Calculated properties

crystal, case, theory, remark, ¹¹⁵In quadrupole coupling C_Q (eQV_zz/h) [MHz]
"amorphous multicomponent oxide with In, Ga and Zn cations in a mole ratio of 3:2:1", "In atom (bonded to 6 O; 2.47 Å from the defect) at an O vacancy with one H 6.8 Å away (charge +1; as H on metal; the missing O was bonded to 2 In, 1 Ga and 1 Zn; the metals nearest to the vacant site are Zn at 1.9 Å, In at 1.9 Å, Ga at 2.3 Å, In at 2.5 Å and In at 3.4 Å)", HSE06 on r²SCAN geometries, "such values missed their lab check, which had only other elements; a learned potential made the glass; includes a lasting rearrangement of the glass", 197